* quartz (silica) (P3_221), Zr_Si-H_i complex, charge 0, spin 1/2, about C1 symmetry, nucleus: Zr with 4 O at 1.93 to 2.19 Å, part of the defect and with the most spin: DD-PBE0 on HSE06 geometries (remark: hardly checked against measurements for such a metal; this charge is never the stable one; much of the isotropic part may be the PAW potential's error; the isotropic part is numerically unsure by about 3 MHz; the orbital term is left out, and may be large; the isotropic part lacks core polarization) isotropic ⁹¹Zr hyperfine coupling a -281 MHz
* supported W_2 cluster on bare m-HfO2(-111), lowest form found, unreacted with the surface: r²SCAN+rVV10 (remark: this method missed its lab check; rests on an intact structure that is metastable against reacting with the surface) binding energy per atom against isolated adatoms (positive if bound) 1.57 eV, energy to detach one atom as an isolated adatom 3.14 eV, energy per atom relative to the bulk metal 4.51 eV, binding energy per atom against free atoms (positive if bound) 3.84 eV
* t-Hf0.5Zr0.5O2 (101) slab in vacuum (P42/nmc, 6 cation layers), indexed on a 3.6 × 3.6 × 5.2 Å cell, Hf and Zr in alternate planes, with 2 H2O taken up on each face per 45 Å² cell: LDA on r²SCAN+rVV10 geometries (remark: not checked against measurements) energy relative to the bulk monoclinic (P21/c) phase and free H2O at 0 K 154.2 meV per cation, energy of the crystal that it was cut from relative to the bulk monoclinic (P21/c) phase 84.7 meV per cation
* tantalum incorporated at one Si lattice site 2.7 Å beneath the IrSi(011) surface (Si-terminated), axes b < a < c: RPBE on rescaled rev-vdW-DF2 geometries (remark: the same calculation in rev-vdW-DF2 missed its lab check on pure metals; a whole plane shifted sideways, so it may depend on the slab's size; reference state: a whole plane shifted sideways, so it may depend on the slab's size) segregation energy (from the like site 4.5 Å deep, negative if this site is favored) -0.39 eV
* iPrOH adsorbed on fluorinated rutile TiO2(110), with 5.2 terminal F and 5.2 bridging F per nm², coverage 0.87 per nm², intact: HSE06-D3//r²SCAN+rVV10 (remark: not checked against measurements; depends on the slab's thickness; the surface is metastable, as it has a lower form) adsorption energy (negative if bound) -0.63 eV
* gaseous TaFCl3, name: trichlorofluorotantalum: ωB97M-V//ωB97X-D3(BJ) (remark: not checked against measurements; spin-contaminated) adiabatic electron affinity 1.99 eV, anion vertical detachment energy 2.93 eV
* Si22C22O33H66 model of organosilicate glass (SiCOH) with a methyl-to-silicon ratio of 1, one CO2 molecule, at one cell's lowest site, centred 1.25 Å from the nearest atom of the undisturbed glass, closest contact O to H 2.53 Å, at rest: r²SCAN+rVV10 (remark: the glass is a bond-switching model) harmonic wavenumber of the guest with the glass held still (7th highest mode) 90 cm-1, harmonic wavenumber of the guest with the glass held still (8th highest mode) 70 cm-1, harmonic wavenumber of the guest with the glass held still (9th highest mode) 50 cm-1
* m-ZrO2(-111) fluorinated to 18.0 F per nm², reaction Zr* + 4 F* + pyridine(g) → Zr vacancy + ZrF4(py)(g) (py = pyridine) at a top Zr atom (originally bonded to already come out onto the surface, 6.4 Å from its site, and has 6 F), in a rebuilt form of the surface, 1.33 nm² cell: HSE06-D3(BJ)//r²SCAN+rVV10 (remark: not checked against measurements; the surface has many rebuilt forms, and lower ones may exist; the surface is metastable, as it has a lower form) overall reaction energy per atom removed 1.39 eV
* 4H-silicon carbide, F_C, on the quasi-cubic site of C, net spin 0 μB at charge +3 and 1 μB at charge +2, in a metastable form at charge +3: DD-r²SCAN (remark: one charge is never the lowest (negative U); such values missed their lab check) emission width at 0 K (electron capture at charge +3) 0.28 eV
* gaseous SeS2, name: selenium disulfide: ωB97M-V//ωB97X-D3(BJ) (remark: not checked against measurements; spin-contaminated) adiabatic ionization energy (the cation is rearranged) 8.46 eV, vertical electron affinity 2.58 eV, anion vertical detachment energy 2.75 eV
* Si-terminated bare CoSi2(111) surface (outermost trilayer Si-Co-Si), surface Si atom (bonded to 3 Co and 2 Si, and to F of the adsorbate; 0.1 Å below the adsorbate-free surface's top heavy atom) beside reacted MoF6 (split into F4Mo (on Co and Si) and 2 × F (on Si)), coverage 0.91 per nm²: PBEsol ΔSCF on r²SCAN+rVV10 geometries (remark: its lab check passed, but had no case like this; other products may be lower) core-level Si 2p3/2 binding energy (from the Fermi level, calibrated to one measured line) 100.17 eV, core-level Si 2p3/2 binding-energy shift (relative to the substrate's own line) 0.60 eV
* CH3C(O)2CHC(CH3)O(ads) → CH3C(O)2CHC(CH2)O(ads) + H(ads) on the Ru(10-11) surface: rev-vdW-DF2 C-H distance in the transition state (breaking bond) 1.45 Å, magnitude of the transition state's imaginary frequency (rigid slab) 798 cm-1, net Bader charge on the adsorbate in the transition state -1.50 e, zero-point correction to the forward barrier -0.14 eV
* O vacancy with added H near the amorphous HfO2/amorphous SiO2 interface, 0.3 Å into the amorphous HfO2 from interface 1: HISS (remark: one site in one model; a metastable level in HSE06; its depth differs with its charge; the same calculation in HSE06 missed its lab check) transition level above valence band of amorphous HfO2 (0/-1) 3.81 eV
* strontium-doped wurtzite ZnO (8.33% of cation sites), stress-free, one quasi-random Zn44Sr4O48 cell, single domain: HSE06 (remark: not checked against measurements) piezoelectric constant e33 1.22 C/m², piezoelectric constant e31 -0.55 C/m², piezoelectric constant e15 -0.42 C/m², piezoelectric constant e31,f of a clamped film -1.19 C/m²
* germanium (Fd-3m), 1/2[1-10](111) slip, in the shuffle set, with 2×10²⁰ free holes per cm³: LDA on r²SCAN geometries (remark: not checked against measurements) unstable stacking fault energy (relaxed only along the normal) 1249 mJ/m²
* pristine AlN(10-10) surface, etch step *NH2 + *NH → *N + NH3(g) (NH3 forming from NH2 and a neighbouring NH; once the site has reacted with 3 HF), 0.93 nm² cell: r²SCAN+rVV10 (remark: not checked against measurements; a better way to the gas may need less; the initial surface may have a lower form) overall barrier (largest rise from any state to a later one, desorption included) 4.93 eV
* interstitial Ru in amorphous Y2Si2O7, charge +1, Fermi level at mid-gap, mean over cells' lowest sites: PBEsol on r²SCAN geometries (remark: not checked against measurements; a learned potential made the glass) solution energy (against bulk Ru) 3.76 eV, solution energy (against a free Ru atom) -4.01 eV
* amorphous phase of In-Ga-Zn-O with 4:2:3 cation stoichiometry, O atom (neighbours Ga at 1.87 Å (which has 4 O), In at 2.13 Å (4 O), In at 2.16 Å (5 O); 2.76 Å from the defect) at an O vacancy (charge 0; the missing O was bonded to 1 In, 1 Ga and 2 Zn; nearest metals Ga at 1.7 Å, Zn at 1.9 Å, Zn at 2.0 Å, In at 2.9 Å and Ga at 3.2 Å), 1 eV broadening, energy scale calibrated to ZnO's measured peak: r²SCAN with half a core hole (remark: not checked against measurements; a learned potential made the glass) peak cross-section of the O K-edge absorption (1st of 3 peaks) 0.88 Mb, peak cross-section of the O K-edge absorption (2nd of 3 peaks) 0.72 Mb, peak cross-section of the O K-edge absorption (3rd of 3 peaks) 1.00 Mb
* reaction Nb(CH3)3Cl2(g) + 6 SiH3Cl(g) → NbSi2(s) + 3 SiH2Cl2(g) + SiCl2(g) + 9/2 H2(g) + 3 CH4(g): ωB97M(2) with measured sublimation enthalpies and rev-vdW-DF2's formation energy of the solid (remark: the same calculation in ωB97M-V missed its lab check) reaction enthalpy at 298 K -4.06 eV
* first transition state in the aqueous oxidation of the Si-Ge bond of SiH3-GeH3 (a cluster model of SiGe) by HO2⁻, 3 further explicit waters, etchant at 1 mol/L, multistep oxidation; at this point: Si-O forms: B3LYP-D4/C-PCM Si-Ge distance (bond to the leaving group) 2.384 Å, magnitude of the imaginary frequency 53 cm-1, Si-O distance (forming bond) 2.430 Å, angle between the forming bond and the bond to the leaving group 80 degrees
* amorphous InGaZnO4 of low density (5.24 g/cm³), In atom (neighbours O at 2.16, 2.18, 2.19 and 2.33 Å; H at 1.73 Å; nearest metal In at 3.16 Å; 1.73 Å from the defect) at interstitial H (charge -1; as H on metal; nearest metals In at 1.7 Å, Ga at 3.1 Å, Ga at 3.5 Å, Zn at 3.7 Å and Ga at 3.7 Å): HSE06 ΔSCF on r²SCAN geometries (remark: not checked against measurements; a learned potential made the glass; usually not the lowest form at this charge; without the cell's charged background, about 0.2 eV higher per unit of positive charge) core-level In 3d binding-energy shift (relative to its element's mean in the defect-free film) 0.46 eV
* Ca2Cu (Pnma), r2SCAN structure, axes b < a < c: LAK (remark: without dispersion, so weakly bound layers or chains may lie too far apart) mean Fermi velocity 5.08 ×10⁵ m/s
* gas-phase dissociation AlCl(OiPr) → AlCl + OiPr: r²SCAN-D4//ωB97X-D3(BJ) (remark: not checked against measurements) bond dissociation energy at 0 K 3.01 eV
* hexagonal gallium nitride, Mg_Ga-Vac_N complex, in its lowest form at each charge: DD-r²SCAN (remark: not checked against measurements) relaxation volume (charge 0) 0.5 Å³, slope of the formation energy with tensile biaxial strain in the (001) plane (charge 0) -5 meV/%, slope of the formation energy with tensile strain under uniaxial stress along [100] (charge 0) -2 meV/%
* β-silicon nitride, Ge_Si-Vac_Si complex, charge -1, spin 1/2, about C1 symmetry, nucleus: Si with 4 N at 1.69 to 1.74 Å, 1.69 Å from the atom with the most spin: PBEsol on HSE06 geometries (remark: the isotropic part lacks core polarization) isotropic ²⁹Si hyperfine coupling a 17.3 MHz, axial ²⁹Si hyperfine coupling b (A∥ = a + 2b) -2.07 MHz
* wurtzite zinc oxide, Sn_Zn-Sn_Zn complex, charge +2: r²SCAN Bader charge of Zn (mean over 2 atoms 3.6 Å from the defect's centre) 1.27 e, Bader charge of Zn (one atom 3.7 Å from the defect's centre) 1.28 e
* AlBr adsorbed on the Mo(110) surface: detailed balance with unit sticking on optB88-vdW//rev-vdW-DF2 (remark: the same calculation in rev-vdW-DF2 missed its lab check on binding energies; some starts fell apart, so it may be short-lived) log10 of the desorption rate constant in s⁻¹ (200 °C) -12.1, log10 of the desorption rate constant in s⁻¹ (300 °C) -7.2, log10 of the desorption rate constant in s⁻¹ (400 °C) -3.9
* amorphous In-Zn oxide (In:Zn = 2:1), O atom (bonded to 3 In and 1 Zn; 3.32 Å from the defect) at interstitial H (charge -1; as a hydroxyl; nearest metals Zn at 2.5 Å, Zn at 2.6 Å, In at 2.6 Å, In at 2.6 Å and In at 2.8 Å): r²SCAN (remark: such values missed their lab check; a learned potential made the glass; it may ionize in a larger cell; metals trap two of the electrons, and in HSE06 such forms are almost never as stable as charge +1; includes a lasting rearrangement of the glass) quadrupole coupling C_Q of ¹⁷O 1.74 MHz, field-gradient asymmetry η 0.59
* orthorhombic Hf0.5Zr0.5O2(100) film on an amorphous SiO2 substrate, Hf atom (bonded to 6 O at 2.10 to 2.34 Å and 1 Si at 2.83 Å; 1.9 Å from the defect's centre; 1.3 Å into the orthorhombic Hf0.5Zr0.5O2 from the interface) at an O vacancy (charge -1; spin moment 1 μB; 0.3 Å into the orthorhombic Hf0.5Zr0.5O2 from the interface) in a stack: PBEsol ΔSCF on HSE06 geometries (remark: atoms' shifts narrowly missed their lab check; one small model of the interface; the alloy is an ordered stand-in; the mean of any spin-split line; the frozen core made Hf's shifts 21% too large in test molecules) core-level Hf 4f binding-energy shift (relative to the same atom without the defect) -1.05 eV
* one Ru atom on free-standing pristine monolayer h-BN: HSE06+rVV10 on r²SCAN+rVV10 geometries (remark: not checked against measurements; the top is a crossing of two electronic states) barrier to pass through the sheet from where it lands 6.03 eV
* zinc-blende Ge0.5Si0.5 (F-43m), Na_Ge: r²SCAN with HSE06 band edges (remark: a further charge may be stable) highest stable charge 0.00 e, lowest stable charge -2 e
* gas-phase reaction HfCl4 + SiH(OSiH3)3 → HfHCl3 + SiCl(OSiH3)3, second reactant: a molecular model of a hydride; surface modeled: silica: CCSD(T)//ωB97X-D3(BJ) (remark: not checked against measurements) reaction enthalpy at 298 K 96.0 kJ/mol